{"compound": "Ca2PtGe3", "space_group": "P6/mmm", "method": "r²SCAN", "transparency bandwidth above the lowest plasmon energy [eV]": 0.31, "width of the photon-energy interval showing hyperbolic behaviour [eV]": 0.00, "C* value in CIELAB colour space": 6, "CIELAB L*": 73, "a* value": -6, "CIELAB yellow-blue coordinate b*": 0.00}
{"compound": "YSb2Te", "space_group": "Cmcm", "method": "r²SCAN", "enthalpy of formation [eV/atom]": -0.8}
{"compound": "CaIrSb", "space_group": "F-43m", "method": "r²SCAN", "net spin moment [μB/atom]": 0.0}
{"compound": "Ba3Ir4", "space_group": "R-3m", "method": "r²SCAN", "maximum local magnetic moment [μB]": 0.64, "μ_0M [T]": 0.17, "absolute DOS spin polarization at E_F [%]": 10, "energy advantage of parallel spin alignment over the best alternative arrangement [meV per magnetic atom]": 15}
{"compound": "SrCaTl4In2", "space_group": "I4/mmm", "method": "r²SCAN", "net spin moment [μB/atom]": 0.0}
{"compound": "BaZnSb2", "space_group": "I4/mmm", "method": "r²SCAN", "solar absorptance α_s (flat surface) [%]": 54, "LSPR quality factor −ε′/ε″ (λ = 633 nm)": 0.00, "spectral reflectance at 633 nm [%]": 27, "visible light transmittance of a film 10 nm thick [%]": 51, "polarization contrast in reflectance at 633 nm [points]": 13}
{"compound": "Sb4Te3Se3", "space_group": "Cm", "method": "rev-vdW-DF2", "enthalpy of formation [eV/atom]": -0.2}
{"compound": "MgAgAs", "space_group": "F-43m", "method": "HSE", "theoretical E_gap [eV]": 0.1}
{"compound": "Mg2Hg", "space_group": "P4/nmm", "method": "r²SCAN", "net spin moment [μB/atom]": 0.0}
{"compound": "Bi2MoO6", "space_group": "Fmm2", "method": "the Bethe-Salpeter equation (on r²SCAN's bands)", "BSE binding energy of the lowest singlet exciton [eV]": 0.360, "singlet–triplet energy gap ΔE_ST [meV]": 23.6}
{"compound": "CsNaThTe3", "space_group": "Cmcm", "method": "r²SCAN", "crystal density [g/cm3]": 5.28, "E_compound − E_competing phases [meV per atom]": 49, "cohesive energy E_c [eV/atom]": 3.80}
{"compound": "KHTeO3", "space_group": "P1", "method": "r²SCAN+rVV10", "crystal density [g/cm3]": 3.69, "E_compound − E_competing phases [meV per atom]": 47, "cohesive energy E_c [eV/atom]": 3.76}